r²SCAN+rVV10 gives trimethylindium adsorbed on a full inhibitor layer of (dimethylamino)trimethylsilane (bound by SiMe3(NMe2) → SiC5H14N* + ½ H2; 2.0 per nm²), less one molecule per cell, on Mo (110), bare (1.54 nm² supercell) a closest C···Mo contact, C of the molecule to Mo of the surface of 2.70 angstrom, a height of the precursor's In relative to the undisturbed layer's topmost non-H atom of -0.3 angstrom and a Bader net charge of the adsorbate of -0.06 e.